Relaxed structures from a DFT study of interstitial H in amorphous In-Ga-Sn oxide (In:Ga:Sn = 4:1:1)

They can include metastable forms and reference structures, such as a clean host or a free molecule. Learned potentials proposed many of the starting structures, and made any amorphous part.

A periodic cell (Ga10In40O95Sn10), relaxed in r2SCAN:
155
Lattice="12.5766 0 0 0 12.5766 0 0 0 12.5766" pbc="T T T"
O 0.78 5.509 0.116
O 3.452 4.106 0.219
O 11.057 9.966 0.641
Sn 1.161 0.519 0.703
O 0.91 2.721 0.724
In 10.217 5.467 0.822
O 8.728 7.23 0.793
O 10.439 3.38 1.124
Ga 4.595 7.527 1.136
O 11.744 0.754 1.245
O 8.309 1.63 1.218
O 5.403 1.909 1.212
O 7.331 4.606 1.207
O 6.301 8.332 1.199
O 3.031 0.804 1.282
Ga 0.771 7.104 1.283
In 2.227 9.842 1.328
In 5.294 4.01 1.458
Sn 1.876 4.343 1.546
O 11.497 6.938 1.469
O 5.407 11.359 1.488
In 10.11 8.493 1.738
Sn 7.695 12.321 1.882
O 1.106 11.459 2.02
O 2.297 6.246 2.09
In 11.368 11.369 2.123
O 5.148 6.1 2.194
In 7.393 6.534 2.273
O 3.837 8.855 2.27
Ga 6.051 9.827 2.32
O 7.881 10.333 2.301
O 0.908 8.575 2.44
In 11.89 2.558 2.464
In 8.595 3.26 2.56
In 4.568 0.514 2.664
O 3.417 3.716 2.731
O 9.303 5.235 2.809
O 9.486 12.256 2.86
O 0.324 4.395 3.007
O 8.786 7.952 3.355
O 10.825 9.616 3.443
O 6.573 0.315 3.466
O 0.905 1.613 3.511
O 6.894 3.207 3.827
In 3.618 6.373 3.756
O 10.188 2.336 3.885
O 5.802 9.602 4.102
O 3.466 11.839 4.059
O 11.821 12.01 4.088
In 1.312 12.124 4.055
In 12.506 8.578 4.201
In 8.802 9.931 4.233
O 7.026 6.375 4.384
In 3.757 9.73 4.43
Ga 3.521 3.378 4.533
In 9.442 6.329 4.558
Sn 10.155 0.374 4.664
O 4.297 1.722 4.709
O 11.558 6.654 4.69
O 1.609 9.978 4.749
O 4.591 4.849 4.873
Sn 0.369 5.209 4.928
O 1.87 6.528 4.957
Sn 6.601 4.621 5.241
O 4.161 7.773 5.248
In 6.53 1.48 5.264
O 1.911 3.776 5.379
In 0.529 2.255 5.459
In 6.203 7.962 5.641
O 8.74 4.479 5.742
O 9.322 11.431 5.677
O 11.601 3.886 5.816
O 8.658 1.421 5.869
O 7.792 9.232 5.859
Ga 9.867 2.956 6
In 3.69 0.155 6.141
O 1.432 0.385 6.069
O 11.336 1.28 6.139
O 0.013 8.548 6.274
O 9.35 7.095 6.464
O 6.195 3.172 6.571
O 3.411 10.625 6.625
O 5.767 0.135 6.757
Sn 1.545 9.69 6.778
O 6.471 5.808 6.981
In 2.507 6.36 7.02
O 0.438 5.71 7.114
In 11.352 7.194 7.138
O 0.178 10.919 7.49
In 8.624 12.407 7.49
Sn 12.555 0.416 7.633
O 3.521 4.65 7.589
In 8.585 5.536 7.713
O 2.635 8.309 7.699
O 0.623 2.465 7.834
O 6.058 8.611 7.772
In 8.38 8.934 7.772
O 9.881 3.096 7.982
O 3.26 0.872 8.051
In 11.834 4.14 8.179
Sn 5.551 4.339 8.164
O 10.484 8.826 8.236
O 10.674 12.3 8.204
In 4.394 9.756 8.262
In 2.762 2.834 8.402
Ga 11.161 10.488 8.422
O 10.55 5.833 8.565
In 5.326 0.709 8.849
O 7.577 1.091 8.814
O 8.364 10.772 8.795
O 8.146 7.24 9.035
O 4.88 2.737 9.071
O 7.518 4.265 9.099
Ga 8.488 2.643 9.196
O 0.574 0.096 9.482
O 5.084 5.655 9.603
In 6.104 7.465 9.64
O 4.312 11.407 9.59
O 4.408 8.598 9.954
O 1.512 9.708 10.042
O 12.494 4.473 10.136
O 2.097 6.582 10.233
O 11.211 10.611 10.231
In 9.9 7.126 10.279
O 2.599 3.463 10.392
In 2.242 11.687 10.398
O 11.874 7.465 10.836
Ga 11.698 12.397 10.759
Ga 0.454 6.043 10.908
In 8.705 10.85 10.926
O 11.64 1.715 11.012
In 3.633 5.237 11
Sn 2.747 8.418 10.975
O 5.212 0.698 11.142
O 8.522 2.63 11.087
In 0.753 2.827 11.109
O 9.187 8.827 11.338
O 6.771 9.757 11.291
O 2.117 1.036 11.449
O 9.521 5.388 11.436
In 7.5 4.777 11.461
O 6.766 6.766 11.491
In 12.277 9.461 11.545
O 9.946 12.412 11.52
O 5.813 3.578 11.781
In 5.329 11.177 11.844
O 0.488 11.636 11.95
In 6.856 1.687 12.095
In 3.85 2.036 12.137
O 3.323 10.32 12.095
O 3.823 7.107 12.166
Ga 7.58 8.267 12.207
In 10.053 1.74 12.385
O 7.386 12.157 12.426
O 1.328 8.424 12.515
